First-principles data

| compound | system | theory | remark | mean energy of the minority-spin Pb s level in the conduction band (above the valence band edge) [eV] | bottom of the minority-spin Pb s level in the conduction band (above the valence band edge) [eV] | top of the minority-spin Pb s level in the conduction band (above the valence band edge) [eV] | filling of the minority-spin Pb s level in the conduction band [%] | share on Pb of the minority-spin Pb s level in the conduction band [%] |
|---|---|---|---|---|---|---|---|---|
| R3m-phase InGaZnO₄ doped on the Ga site at Pb/(Pb + Ga) = 11.1 at.% (1.4×10²¹ Pb atoms/cm³) | layered Ga/Zn ordering, periodically repeated neutral impurities, r2SCAN lattice of the pure host crystal, spin-orbit coupling not included | LAK on r²SCAN geometries | not checked against measurements; its carriers are neither clearly free nor bound | 2.14 | 1.97 | 2.27 | 0.0 | 31 |